r2SCAN gives a magnesium atom occupying a zinc lattice site in AuZnGe (F-43m) (1 of 8 replaced) a ΔE_sub of -0.85 eV.
HSE06 gives a bismuth atom occupying a tin lattice site (next to 1 Ge and 3 Sn) in Sn5Ge2Si5 (Pm) (1 of 10 replaced) (remark: doubtful: it includes the strain energy of another functional's geometry) a ΔE_sub of 0.79 eV.
PET-MAD-S 1.6 (machine-learned potential) gives a sulfur atom occupying an arsenic lattice site (site 4 of 4) in In6AlP3As4 (Cm) (1 of 12 replaced) a ΔE_sub of -1.39 eV.
PET-OMAD-S (machine-learned potential) gives a silicon atom occupying an arsenic lattice site in In7As2Sb5 (C2/m) (1 of 6 replaced) (remark: doubtful) a ΔE_sub of 0.95 eV.